First-principles data

* trigonal Pd3InCu2 (P-3m1, trigonal): r²SCAN average volume per atom 15 A^3/atom
* orthorhombic Ba2SrO3 (Cmcm, orthorhombic): r²SCAN average volume per atom 19 A^3/atom
* Zr3C2N (P-3m1): HSE average volume per atom 13 A^3/atom
* rhombohedral MgB2GeO6 (R-3, rhombohedral), +1.5% isotropic strain within the (11-20) plane: GGA-PBEsol average volume per atom 9 A^3/atom